Q: What does SCAN+rVV10 give for In2 Ta1 Ti1 in P4/mmm, tetragonal (remark: doubtful: it includes the strain energy of another functional's geometry)?
A: The E_f is -0.11 eV per atom.

Task: estimate the rVV10 result for Sr2ZnNi3Si4N2 in C222 (remark: doubtful: it includes the strain energy of another functional's geometry).
Answer: E_f -0.65 eV per atom

Task: estimate the DFT-PBEsol result for In4GeS3 in I4/mmm.
Answer: E_f -0.37 eV per atom

Q: What does SG4 give for Ba1 Sb1 in P-6m2, hexagonal?
A: The E_f is -0.94 eV per atom.

Task: estimate the DFT (LDA) result for CuAsSe in P-3m1 (remark: doubtful: it includes the strain energy of another functional's geometry).
Answer: E_f -0.04 eV per atom

Task: estimate the DFT-HSE06 result for Ca1 Ga6 Li3 Ru2 in R3m, rhombohedral.
Answer: E_f -0.37 eV per atom

Q: What does DFT-PBEsol give for Ca1 Nb1 O6 Sb1 in Cm, monoclinic?
A: The E_f is -2.35 eV per atom.

Task: estimate the DFT-PBEsol result for ordered Al0.5Ga1.5NP in P3m1, trigonal.
Answer: E_f -0.28 eV per atom

Task: estimate the DFT-r2SCAN result for As1 B2 Ga2 Sb3 in R3m, rhombohedral.
Answer: E_f 0.11 eV per atom

Task: estimate the DFT (LDA) result for ordered Mg0.5Zn0.5S0.625Se0.375 in R3m, rhombohedral (remark: doubtful: it includes the strain energy of another functional's geometry).
Answer: E_f -1.07 eV per atom

Task: estimate the DFT-HSE06 result for C4 Ge2 Pb1 Sn5 in P1, triclinic.
Answer: E_f 0.79 eV per atom

Q: What does optB88-vdW give for Rh2 Sb2 Sr1 in P3221, trigonal?
A: The E_f is -0.53 eV per atom.

When TiSe (phase not stated) is measured, the formation enthalpy is -222 kJ/mol (298.15 K, provisional value, uncertainty 42 kJ/mol, phase homogeneity range uncertain, calorimetry).
Task: estimate the DFT-PBEsol result for titanium(II) selenide in Pnma, orthorhombic.
Answer: E_f -1.21 eV per atom

Q: What does HSE06+D3(BJ) give for Sb1 Se3 Sn1 in R-3, rhombohedral?
A: The E_f is -0.26 eV per atom.

Task: estimate the DFT-r2SCAN result for YbCu2Si2 in I4/mmm.
Answer: E_f -0.54 eV per atom

Q: What does PET-OMat-S (machine-learned potential) give for MoAlSi in P3212?
A: The E_f is -0.40 eV per atom.

Task: estimate the RPA@r²SCAN result for B6 Sc1 Ti2 in P6/mmm, hexagonal.
Answer: E_f -0.99 eV per atom

Q: What does DFT-PBEsol give for Cl6 Cs2 Ge1 Mg1 in Fm-3m, cubic?
A: The E_f is -1.69 eV per atom.

Q: What does MACE-MPA-0 (machine-learned potential) give for Ge1 Hg1 Li2 S2 Te2 in Fmm2, orthorhombic?
A: The E_f is -0.57 eV per atom.

Q: What does rVV10 give for Nb1 Pt2 Se8 Sn1 in P2/m, monoclinic?
A: The E_f is -0.39 eV per atom.

Q: What does DFT-HSE06 give for Nb4 Sc1 Ta3 in P4/mmm, tetragonal?
A: The E_f is 0.10 eV per atom.

Task: estimate the PET-OMAD-S (machine-learned potential) result for ScRhZn4 in F-43m.
Answer: E_f -0.48 eV per atom

Task: estimate the DFT-HSE06 result for CdLaZnIn2 in I-4m2 (remark: doubtful: it includes the strain energy of another functional's geometry).
Answer: E_f -0.42 eV per atom

Q: What does DFT-HSE06 give for Rh1 Sr1 Zn1 in P4/nmm, tetragonal (remark: doubtful: it includes the strain energy of another functional's geometry)?
A: The E_f is -0.38 eV per atom.